r2SCAN+rVV10 run on Ti2AlC(0001)/Ba3P2O8(0001) stack (remark: this method failed a lab check: work of separation) finished: work of separation W_sep = 0.64 J m⁻²
r2SCAN+rVV10 run on NbSi2(11−21)–CuAu(101) interface finished: work of separation W_sep = 2.70 J m⁻², work of adhesion Wad (at most 2γ_metal) = 2.70 J m⁻², wetting angle θ = 23 degrees, interlayer distance at the interface = 1.87 angstrom
r2SCAN+rVV10 run on Nb3Te(110)/In2O3(110) stack (remark: this method failed a lab check: work of separation) finished: work of separation W_sep = 3.63 J m⁻²
r2SCAN+rVV10 run on rhombohedral GeTe(11-20)/MgO(100) stack finished: work of separation W_sep = 0.36 J m⁻², shortest film–substrate distance = 3.20 angstrom, dipole-induced potential shift at the interface = 0.14 eV
r2SCAN+rVV10 run on P63/mmc WS2(0001) on P42/nmc ZrO2(101) finished: work of separation W_sep = 0.35 J m⁻², shortest film–substrate distance = 2.93 angstrom, dipole-induced potential shift at the interface = 0.01 eV
r2SCAN+rVV10 run on Y3TaO7(010)/CaO2(001) stack finished: work of separation W_sep = 0.91 J m⁻², shortest film–substrate distance = 2.17 angstrom, dipole-induced potential shift at the interface = 0.74 eV
r2SCAN+rVV10 run on W(110) on KBr(110) (rock salt structure) (remark: this method failed a lab check: a work of adhesion's change between two substrates) finished: work of separation W_sep = 0.54 J m⁻², work of adhesion Wad (at most 2γ_metal) = 0.54 J m⁻², wetting angle θ = 150 degrees
r2SCAN+rVV10 run on MgAl2C2(10-11)/Ba2ZnAs2(010) stack finished: work of separation W_sep = 0.71 J m⁻², shortest film–substrate distance = 2.58 angstrom, dipole-induced potential shift at the interface = 1.29 eV
r2SCAN+rVV10 run on CuSe2(010)/Hf3Te2(001) stack finished: work of separation W_sep = 0.39 J m⁻², shortest film–substrate distance = 3.58 angstrom, contact potential difference Φ(CuSe2) − Φ(Hf3Te2) = 1.07 eV
r2SCAN+rVV10 run on BaAg5(11-21)/La2Hf2O7(110) stack (remark: this method failed a lab check: work of separation) finished: work of separation W_sep = 0.70 J m⁻²
r2SCAN+rVV10 run on RuAl(100)/Sr2Nb2O7(010) stack (remark: this method failed a lab check: work of separation) finished: work of separation W_sep = 1.77 J m⁻²
r2SCAN+rVV10 run on Zr-terminated Zr2SnC(0001)–Ag(001) interface finished: work of separation W_sep = 3.26 J m⁻², work of adhesion Wad (at most 2γ_metal) = 2.59 J m⁻², wetting angle θ = 0 degrees, interlayer distance at the interface = 2.41 angstrom